| Formula | Space group | Theory | N(E) within ~0.2 eV of E_F [states/eV per atom] |
|---|---|---|---|
| Bi2Cu2AuNi3 | Amm2 | optPBE-vdW | 0.617 |